Q: What does DFT (r2SCAN) give for KScZr<sub>2</sub>O<sub>6</sub> (Imm2)?
A: The electron effective mass is 1.54 m_0.

Q: What does hybrid DFT (HSE06) give for NaCd2AlS4 (I-42m)?
A: The electron effective mass is 0.23 m_0.

Task: estimate the DFT (r2SCAN) result for LiThNTe (R-3m).
Answer: electron effective mass 0.50 m_0

Q: What does DFT (r2SCAN) give for Rb2AcYS4 (P2/m) (remark: doubtful)?
A: The electron effective mass is 0.59 m_0.